Compound & System & Functional & Remark & Result \\
\hline
Zn diffusion along the coincidence-site-lattice interface between Ru(0001) and Ti-terminated TiN(111) & matched at 16:13 surface cells, rotated by 13.9°, TiN strained by 0.3% and 0.3% & DFT (PBEsol) & the same calculation in r2SCAN missed its lab check; an idealized interface & energy of substitutional Zn above the most favourable Zn configuration there 0.00 eV; relative stability of the Zn_Ru–V_Ru pair (energy above the most stable Zn state there) 1.62 eV \\
Zn diffusion along the coincidence interface of Cu(111) with C-terminated 3C-SiC(-1-1-1) & matched at 13:9 surface cells, rotated by 13.9°, SiC strained by -1.4% and -1.4% & r2SCAN meta-GGA & this method missed its lab check; an idealized interface & energy of substitutional Zn above the most favourable Zn configuration there 0.00 eV; relative stability of the Zn_Cu–V_Cu pair (energy above the most stable Zn state there) 0.37 eV \\
Zn diffusion along the coincidence interface of Cu(111) with β-Si3N4(0001) & matched at 9:1 surface cells, rotated by 0°, Si3N4 strained by -0.3% and -0.3% & DFT (PBEsol) & the same calculation in r2SCAN missed its lab check; an idealized interface & energy of substitutional Zn above the most favourable Zn configuration there 0.00 eV; relative stability of the Zn_Cu–V_Cu pair (energy above the most stable Zn state there) 0.79 eV; ΔE_int for Zn (interstitial or interstitialcy, relative to the most stable Zn state there) 0.55 eV \\